Formula  Space group  System  Functional  Remark  Energy relative to the R3m ordering [meV/atom]
Bi3SbTe6  R-3m  R-3m order with 17% unlike pairs  MACE-MPA-0 (machine-learned potential)  doubtful: it includes the strain energy of another functional's geometry  0.286
orthorhombic BeS3TeZn3  #46  -  HSE  doubtful: it includes the strain energy of another functional's geometry  8.415
rhombohedral Be3STe3Zn  #160  Cm-type order, 50% pairs of dissimilar atoms  GGA-PBEsol  -  -0.002
orthorhombic AlGa3N3P  #46  -  r²SCAN  -  19.86
monoclinic BaCaSeTe  #8  -  HSE  -  11.02
ZrPtNi3Pd  Cm  Cm order with 33% unlike pairs  HSE  doubtful: it includes the strain energy of another functional's geometry  11.15
orthorhombic NbRb3Se3Te  #36  Cm-type order, 40% pairs of dissimilar atoms  HSE  -  -0.768